Calculated properties

We ran r2SCAN with HSE06 band edges on In₂AsP(110) with an Al overlayer (remark: this method failed a lab check: a barrier's change between two contacts on one III–V crystal; this method failed a lab check: a barrier's change between two nitrides or other such compounds on Si or Ge) and found that its φBn is -0.123 eV and its φBp is 0.874 eV.
We ran r2SCAN+rVV10 with HSE06 band edges on a TmMg(100) (Pm3̄m)/SrCN₂(011̄2) (R3̄m) stack (remark: this method failed a lab check: a barrier's change between two metals on one substrate; 4f levels left out) and found that its φBn is 0.689 eV and its φBp is 3.72 eV.
When TiN(001) on HfSiO4(100) (zircon structure) is calculated with r2SCAN+rVV10 with HSE06 band edges, the φBn is 1.69 eV.
When a TiN(100) (Fm3̄m)/Al₄C₃(0001) (R3̄m) stack is calculated with r2SCAN+rVV10 with HSE06 band edges (remark: this method failed a lab check: a barrier's change between two metals on one substrate), the φBn is 0.516 eV and the φBp is 1.63 eV.
We ran r2SCAN+rVV10 with HSE06 band edges on an Au(111) (Fm3̄m)/MgPSe₃(0001) (R3̄) stack (remark: this method failed a lab check: a barrier's change between two metals on one substrate) and found that its φBn is 0.763 eV and its φBp is 2.24 eV.
We ran r2SCAN+rVV10 with HSE06 band edges on a Zr₃O(112̄3) (R3̄c)/InP(110) (F4̄3m) stack (remark: this method failed a lab check: a barrier's change between two metals on one substrate) and found that its φBn is 0.574 eV and its φBp is 0.808 eV.
As measured, Cu on Ga2O3 (β) has a Schottky barrier for electrons of 1.32 eV (film, 1.6e+18 carriers per cm³, n-type, sputtered contact on PLD epilayer, ideality factor 1.03, I-V). We ran r2SCAN+rVV10 with HSE06 band edges on Cu(111) on Ga2O3(010) (β-gallia structure) and found that its φBn is 1.36 eV.
We ran r2SCAN+rVV10 with HSE06 band edges on a TaIr₃(110) (Pm3̄m)/B₆P(011̄2) (R3̄m) stack (remark: this method failed a lab check: a barrier's change between two metals on one substrate) and found that its φBn is 1.44 eV and its φBp is 1.76 eV.
We ran r2SCAN+rVV10 with HSE06 band edges on Bi(0001) on a SiO₂(0001) (quartz type) substrate and found that its φBn is 1.86 eV.
We ran r2SCAN+rVV10 with HSE06 band edges on a CaAg(001) (Cmcm)/Mg₂Ge(110) (Fm3̄m) stack, lattice match 3 (remark: this method failed a lab check: a barrier's change between two metals on one substrate) and found that its φBn is 0.101 eV and its φBp is 0.321 eV.
We ran r2SCAN+rVV10 with HSE06 band edges on Pmmn RuB2(110) on C2/m MgMoO4(110) (remark: this method failed a lab check: a barrier's change between two metals on one substrate) and found that its φBn is 1.10 eV and its φBp is 4.01 eV.
We ran r2SCAN+rVV10 with HSE06 band edges on a Fe₂B(101) (I4/mcm)/RbErS₂(101̄1) (R3̄m) stack (remark: this method failed a lab check: a barrier's change between two metals on one substrate; 4f levels left out) and found that its φBn is 0.731 eV and its φBp is 2.43 eV.